First-principles data

## ZnPbSeTe, free-standing 2D crystal
HISS results
theoretical largest E_g near the Fermi energy: 2.261 eV
theoretical E_LUMO − E_HOMO: 2.261 eV

## WMo3Se3Te5 in P1
r²SCAN results
theoretical largest E_g near the Fermi energy: 0.838 eV
theoretical E_LUMO − E_HOMO: 0.838 eV

## γ-tellurium(IV) oxide in No. 19, P on the O site (P_{O}) (next to 1 Te), 1 in 16
HSE06 results
theoretical largest E_g near the Fermi energy: 1.653 eV
theoretical E_LUMO − E_HOMO: 1.653 eV
total spin magnetic moment of the cell: 1 μ_B
highest spin magnetic moment among all atomic sites: 0.540 μ_B
experiment: undoped TeO2 (α, P41212): optical gap 3.75 eV

## BGe5N8 in No. 9, middle pair
HSE06 results
remark: doubtful: the moment doesn't fit the electron count, so bands are partly filled on this k-mesh
theoretical largest E_g near the Fermi energy: 3.273 eV
theoretical E_LUMO − E_HOMO: 0.000 eV
total spin magnetic moment of the cell: 1 μ_B
highest spin magnetic moment among all atomic sites: 0.310 μ_B

## AlB5N6 in No. 156
HSE06 results
theoretical largest E_g near the Fermi energy: 4.671 eV
theoretical E_LUMO − E_HOMO: 4.671 eV

## Ag2InGaSe2Te2 in C2, Bi substituting for Se, 1 in 8
HSE06 results
theoretical largest E_g near the Fermi energy: 0.619 eV
theoretical E_LUMO − E_HOMO: 0.619 eV
total spin magnetic moment of the cell: 1 μ_B
highest spin magnetic moment among all atomic sites: 0.274 μ_B

## Ga4CaO7 in No. 15, Se on the O site (Se_{O}) (site 1 of 4), 1 in 14
evGW@r²SCAN results
theoretical largest E_g near the Fermi energy: 3.776 eV
theoretical E_LUMO − E_HOMO: 3.776 eV

## chalcopyrite silver selenogallate, Re on the Ag site (Re_{Ag}), 12.5% Re
HSE06 results
remark: doubtful
theoretical largest E_g near the Fermi energy: 0.530 eV
experiment: undoped AgGaSe2 (chalcopyrite, I-42d): band gap 1.82 eV

## Zn3AsBr2I in No. 6
HSE06 results
theoretical largest E_g near the Fermi energy: 2.350 eV
theoretical E_LUMO − E_HOMO: 2.350 eV

## V2Bi4O11 in No. 2, As on the Bi site (As_{Bi}) (site 2 of 2), 1 in 8
HSE06 results
theoretical largest E_g near the Fermi energy: 3.456 eV
theoretical E_LUMO − E_HOMO: 3.456 eV

## AgScRb2F6 in No. 225, neutral Ag on the Rb site (Ag_{Rb}), 30-atom cell
vdW-DF2 results
remark: doubtful: the cell's symmetry or starting geometry may have kept it from a lower structure
theoretical largest E_g near the Fermi energy: 1.279 eV
theoretical E_LUMO − E_HOMO: 1.279 eV

## Ga7N2P3As2 in No. 1
PBEsol0 results
theoretical largest E_g near the Fermi energy: 1.320 eV
theoretical E_LUMO − E_HOMO: 1.320 eV

## AlZnAsS in No. 160, Cd on the Al site (Cd_{Al}), 1 in 16
r²SCAN results
remark: doubtful: the moment doesn't fit the electron count, so bands are partly filled on this k-mesh
theoretical largest E_g near the Fermi energy: 1.511 eV
theoretical E_LUMO − E_HOMO: 0.000 eV

## Sc2GaAl3N6 in P3m1, neutral N vacancy (site 6 of 6), 48-atom cell
PBEsol results
theoretical largest E_g near the Fermi energy: 0.538 eV
theoretical E_LUMO − E_HOMO: 0.000 eV

## Al5Ga2As7 in No. 44
GW (G0W0 from PBEsol) results
theoretical largest E_g near the Fermi energy: 1.779 eV
theoretical E_LUMO − E_HOMO: 1.779 eV

## defect chalcopyrite Al2HgS4, neutral Al vacancy defect (Vac_{Al}) (site 1 of 2), 35-atom cell
HSE12s results
theoretical largest E_g near the Fermi energy: 1.489 eV
theoretical E_LUMO − E_HOMO: 0.227 eV
total spin magnetic moment of the cell: 1 μ_B
highest spin magnetic moment among all atomic sites: 0.546 μ_B